r2SCAN molecular dynamics predicts that the recoil ejection of O from the surface of Si0.5Ge0.5(100)-(2×1) with one H per dimer atom plus 3.3 additional O per nm² (PKA: O with 2 O–Si bonds to the surface, depth from topmost atom: 1.36 Å, E_PKA = 12.35 eV, direction: outward normal, cell: 1.22 nm², temperature: 0 K, one trajectory) has a net upward shift of the oxygen atom 4.53 fs into the trajectory of 0.54 Å, a net upward shift of the oxygen atom 9.65 fs into the trajectory of 1.07 Å, a net upward shift of the oxygen atom 14.75 fs into the trajectory of 1.51 Å, a net upward shift of the oxygen atom 22.11 fs into the trajectory of 2.03 Å, a net upward shift of the oxygen atom 30.63 fs into the trajectory of 2.51 Å and a net upward shift of the oxygen atom 42.92 fs into the trajectory of 3.02 Å.